Computed values

r2SCAN run on RuSi in Pm-3m, No. 221, sheared along [001] on (110) with all other stress components relaxed to a constant 2 GPa hydrostatic tension, stress and strain in excess of their hydrostatic values (remark: past the first instability in r2SCAN) finished: strain enthalpy (at 35% shear strain) = 308.7 meV/atom
r2SCAN run on NbN in Fm-3m, No. 225, relaxed [100] tensile loading at a fixed hydrostatic pressure of −2 GPa, stress and strain measured from equilibrium at that pressure (remark: in r2SCAN the structure is unstable, or nearly so, even before it's strained) finished: strain enthalpy (at 15% tensile strain) = 216.8 meV/atom
r2SCAN run on Ru in Fm-3m, No. 225, [100] tensile test at a constant confining pressure of 8 GPa, other stresses relaxed, stress and strain measured from the hydrostatically compressed state finished: strain enthalpy (at 1% tensile strain) = 1.4 meV/atom, strain enthalpy (at 2.5% tensile strain) = 8.9 meV/atom, strain enthalpy (at 5% tensile strain) = 35.2 meV/atom, strain enthalpy (at 7.5% tensile strain) = 79.2 meV/atom
r2SCAN run on BAs in F-43m, under a constant hydrostatic pressure of 8 GPa, in shear on (111) along [11-2], other stresses relaxed, stress and strain counted from the hydrostatic state finished: strain enthalpy (at 42% shear strain) = 537.0 meV/atom, strain enthalpy (at 45.5% shear strain) = 598.9 meV/atom, strain enthalpy (at 49% shear strain) = 660.4 meV/atom, strain enthalpy (at 52.5% shear strain) = 721.3 meV/atom, strain enthalpy (at 56% shear strain) = 781.0 meV/atom